DFT-PBEsol gives LiNbRhIn (F-43m) (remark: doubtful) a static dielectric constant of 40.4.
DFT-PBEsol gives AsIr₂SbSe₂ (P2₁) a static dielectric constant of 23.3.
DFT-r2SCAN predicts that BBr₂KMgO₃Zn (R3) has a static dielectric constant of 4.5.
When LaNbO4 (C2/c) is measured, the static permittivity is 19.3 (ceramic, at microwave frequency). DFT-PBEsol predicts that LaNbO₄ (P2/c) has a static dielectric constant of 18.2.
DFT-PBEsol predicts that wurtzite MgSe (P63mc) (+2% biaxial strain in the (0001) plane, other dimensions held) has a static dielectric constant of 7.7.
DFT-PBEsol predicts that Cs3PS3 (R3m) (+0.75% uniaxial strain along [1-100]) has a static dielectric constant of 9.6.
r2SCAN+D3(BJ) gives HfN₂Zn (I4̄2d) (biaxial ε∥ = +2.4%, (001) plane) a static dielectric constant of 11.5.
DFT-r2SCAN predicts that Mg3CdO4 (Pmmm) (-0.75% uniaxial strain along [100]) has a static dielectric constant of 15.9.
DFT-r2SCAN gives Br₄ClIn₃Na₂ (C2/m) a static dielectric constant of 24.5.
DFT-PBEsol gives CsF₅K₂Rb₂ (C2/m) (uniaxial [001] strain of -3%, laterally clamped) a static dielectric constant of 7.1.
DFT (LDA) predicts that TiGe2O6 (P-31m) has a static dielectric constant of 28.7.
r2SCAN+D3(BJ) predicts that H₆Na₂Pd (Fm3̄m) (+2% strain applied along the [001] axis) has a static dielectric constant of 6.8.
DFT-PBEsol predicts that FNSr₂ (R3̄m) has a static dielectric constant of 24.5.
As measured, unstrained AlN (wurtzite, P63mc) has a static permittivity of 8.5 (300 K). r2SCAN+D3(BJ)-ATM gives rock-salt AlN (biaxial ε∥ = -3.6%, (001) plane) a static dielectric constant of 19.8.
DFT-PBEsol gives AcAs₄K₂LaLi₄ (C2/m) (biaxial ε∥ = +0.5%, (001) plane) (remark: doubtful) a static dielectric constant of 20.8.
AM05 gives BrI₂Li₂Na (I4/mmm) (P = 3 GPa) a static dielectric constant of 9.8.